bare Rh(111) slab, surface Rh atom (bonded to 9 Rh, and to 2 C of the adsorbate; 0.2 Å above the adsorbate-free surface's top heavy atom; one of 2 alike) beside the adsorbed product of the step RuCp2 → Ru(C5H5)* + C5H5*, adsorbed at an areal density of 1.01/nm²; r2SCAN on r2SCAN+rVV10 geometries (remark: the product may have lower forms); ground-state Bader charge of Rh: 0.07 e; Rh Bader charge (core-hole state, incl. hole charge): -0.06 e